We ran HSE06 on rhombohedral Ge4P5N3 [R3] (at the lattice parameters of Sn4P5N3) and found that its computed energy band gap is 0.00 eV.

We ran LDA on trigonal HfMoSi2C4 [P3m1] and found that its V/N is 12.1 Å^3/atom.